Simulation summary

Ba2SrS3 (space group P-3m1), calculated at 600 K; r2SCAN+rVV10; lattice thermal conductivity κL 2.4 W/m·K; κ_lat without phonon-isotope scattering 2.4 W/m·K; lattice contribution to the thermal conductivity with 100 nm grains 1.7 W/m·K; phonon thermal diffusivity 1.8 mm²/s; isochoric heat capacity Cv 1.33 MJ/(m³ K); heat-capacity-weighted phonon–phonon linewidth in per cent of frequency 4.5
Cu2CrSe4 (space group I-42m); r2SCAN and r2SCAN+rVV10; low-frequency dielectric constant 11.7
Sr2YAlTe5 (space group Cmc2_1); r2SCAN+rVV10 (remark: without LO-TO splitting); highest phonon wavenumber at q = 0 (without LO–TO splitting) 363 cm⁻¹
CdZn4Te4S (space group Imm2), holes; HSE06 with spin–orbit coupling; thermoelectric power (TEP) at 300 K with doping of 1e+18 per cubic centimetre 407 μV K⁻¹; thermoelectric power (TEP) at 300 K with doping of 1e+19 per cubic centimetre 223 μV K⁻¹; thermoelectric power (TEP) at 300 K with doping of 1e+20 per cubic centimetre 90 μV K⁻¹; thermoelectric power (TEP) at 300 K with doping of 1e+21 per cubic centimetre 26 μV K⁻¹
Zn2AlO2N (space group Cmc2_1), calculated at 600 K; r²SCAN; third-order anharmonic force in classically sampled thermal configurations as a percent of the harmonic force 24; percentage contribution of four-phonon processes to the scattering of heat-carrying phonons 13; percentage of κ_lat carried by phonon coherences 3
Al7BN8 (space group Cm), CB electrons; PBEsol on HSE06 bands; 300 K drift mobility 280 cm² V⁻¹ s⁻¹; weighted mobility μw at 300 K 95 cm² V⁻¹ s⁻¹; diffusion constant at 300 K 7.2 cm²/s; transport relaxation time τ at 300 K 76 fs; acoustic-phonon resistivity share ρac/ρ to the nearest 5% 25; conductivity effective mass m*c at T = 300 K 0.47 m_0
Bi4O7 (space group P-1), CB electrons; r2SCAN with spin–orbit coupling; peak relaxation-time-normalized power factor at 300 K 5.3 ×10¹⁰ W/(m K² s); peak relaxation-time-normalized power factor at 600 K 11 ×10¹⁰ W/(m K² s); peak relaxation-time-normalized power factor at 900 K 13 ×10¹⁰ W/(m K² s)
SrZn2O3 (space group Immm); r²SCAN (remark: without LO-TO splitting); highest phonon wavenumber at q = 0 (without LO–TO splitting) 585 cm⁻¹
thulium pentaphosphide (space group P2_1/m); r²SCAN; low-frequency dielectric constant 13.7
Cs3OCl (space group Pnma), CB electrons; r2SCAN with spin–orbit coupling; peak relaxation-time-normalized power factor at 300 K 2.8 ×10¹⁰ W/(m K² s); peak relaxation-time-normalized power factor at 600 K 9.1 ×10¹⁰ W/(m K² s); peak relaxation-time-normalized power factor at 900 K 18 ×10¹⁰ W/(m K² s)
ZnNi4O5 (space group C2/m), calculated at 300 K; r2SCAN+U; median free path of the heat carriers 120 nm; κ-weighted median phonon speed 3.6 km/s; median lifetime of heat-carrying phonons 29 ps
L-SbOF (space group Pnma), electrons; HSE06 with spin–orbit coupling; thermoelectric power (TEP) at 300 K with doping of 1e+18 per cubic centimetre -540 μV K⁻¹; thermoelectric power (TEP) at 300 K with doping of 1e+19 per cubic centimetre -343 μV K⁻¹; thermoelectric power (TEP) at 300 K with doping of 1e+20 per cubic centimetre -160 μV K⁻¹; thermoelectric power (TEP) at 300 K with doping of 1e+21 per cubic centimetre -49 μV K⁻¹
K5CuSb2 (space group R-3m); HSE06 with spin–orbit coupling; intrinsic conductivity per unit relaxation time (σ/τ) at T = 900 K 0.0015 ×10¹⁸ per Ω m s
VGaAl2 (space group I4/mmm); r²SCAN; superconducting transition temperature for μ* = 0.10 0.00 K; superconducting transition temperature for μ* = 0.16 0.00 K
Ca8N4Se (space group F-43m); r²SCAN (remark: signs depend on the cell's orientation); r41 (electronic contribution) 2.49 pm/V
sodium yttrium oxide (space group C2/c), CB electrons; r2SCAN with spin–orbit coupling; peak relaxation-time-normalized power factor at 300 K 15 ×10¹⁰ W/(m K² s); peak relaxation-time-normalized power factor at 600 K 42 ×10¹⁰ W/(m K² s); peak relaxation-time-normalized power factor at 900 K 67 ×10¹⁰ W/(m K² s)